Computed values

I41/amd BaCu2O2(100) on Pmc21 InGaN2(010) [wurtzite (10-10)]; r²SCAN+rVV10 with HSE06 band edges; VBM of BaCu<sub>2</sub>O<sub>2</sub> relative to InGaN<sub>2</sub>: 0.35 eV; CBM of BaCu<sub>2</sub>O<sub>2</sub> relative to InGaN<sub>2</sub>: 1.34 eV
P63/mmc Ti(10-11) on Imma Zn2SnO4(101) [spinel (111)]; r²SCAN+rVV10 (remark: this method failed a lab check: work of separation); W<sub>sep</sub>: 3.13 J m-2
R-3 ZnPdF6(01-12) on Pm-3m SrMnO3(111); r²SCAN+rVV10 with HSE06 band edges; VBM of ZnPdF<sub>6</sub> relative to SrMnO<sub>3</sub>: -2.14 eV; CBM of ZnPdF<sub>6</sub> relative to SrMnO<sub>3</sub>: -0.19 eV
Pmmn Cu<sub>3</sub>Al(100) on top of I4<sub>1</sub>/amd ScVO<sub>4</sub>(101); r²SCAN+rVV10 (remark: this method failed a lab check: work of separation); W<sub>sep</sub>: 0.77 J m-2
P6<sub>3</sub>/mmc Mg(10-11) on top of C2/c Y<sub>2</sub>SiO<sub>5</sub>(10-1); r²SCAN+rVV10 (remark: this method failed a lab check: work of separation); W<sub>sep</sub>: 0.82 J m-2
Lu<sub>3</sub>Nb/amorphous HfO<sub>2</sub> interface; r2SCAN meta-GGA (remark: a learned potential made the glass); workfunction of the detached gate metal: 3.103 eV; unrelaxed interfacial separation energy per unit area: 4.031 J m-2
Sc<sub>5</sub>Pb<sub>3</sub>/6H-SiC(0001) contact; r2SCAN meta-GGA; interfacial energy per unit area (γ<sub>int</sub>): 1.14 J m-2
I-42m Cu<sub>2</sub>CdSnS<sub>4</sub>(001) on top of R-3c LaAlO<sub>3</sub>(01-12); r²SCAN+rVV10; shortest interatomic distance across the interface: 1.87 Å
amorphous Al<sub>0.8</sub>Si<sub>0.2</sub>O<sub>1.6</sub>/monolayer WSe<sub>2</sub> stack; dielectric-dependent PBE0 (remark: a learned potential made the glass; this method failed its lab check); computed E<sub>g</sub> of the dielectric: 7.532 eV
F-43m AlAs(110) on P-4m2 InGaAs2(100) [zincblende (110)], fit 3; r²SCAN+rVV10 with HSE06 band edges (remark: this method missed its lab check); VBM of AlAs relative to InGaAs<sub>2</sub>: -0.78 eV; CBM of AlAs relative to InGaAs<sub>2</sub>: 0.64 eV
P63/mmc VP(10-10) on P4/nmm BiOCl(001); r²SCAN+rVV10 (remark: this method failed a lab check: work of separation); W<sub>sep</sub>: 0.23 J m-2
ScIr/AlSb(110) contact; r²SCAN with HSE06 band edges (remark: this method failed its lab check); n-SBH: 0.94 eV; p-SBH: 0.63 eV
substitutional B impurity (Ge or Si site) at the Ge-on-Si(001) interface, 1.69·10¹⁴ at./cm²; HSE06 hybrid DFT; relative energy when substituting for Si in the bulk-like region of Si (main interface site = 0): 0.39 eV; energy on the substitutional site in the first atomic layer of Ge relative to the main interface site: 0.00 eV; energy at the substitutional site in the second Ge atomic layer relative to the main interface site: 0.04 eV; relative energy when substituting for Ge in the bulk-like region of Ge (main interface site = 0): -0.13 eV
I4/m Ti<sub>5</sub>Te<sub>4</sub>(110) on top of R-3c AlF<sub>3</sub>(11-20); r²SCAN+rVV10; shortest interatomic distance across the interface: 2.21 Å; interfacial dipole shift: -0.29 eV
C49-TiSi<sub>2</sub>(010)/Si(001) interface with As substituted for Si, 1.69·10¹⁴ at./cm²; HSE06 hybrid DFT (remark: an idealized interface; the same calculation in r2SCAN failed its lab check); Schottky barrier height change for electrons relative to the clean interface: 0.10 eV
Ir(111) in contact with YF<sub>3</sub>(111); r²SCAN+rVV10 with HSE06 band edges; n-SBH: 4.79 eV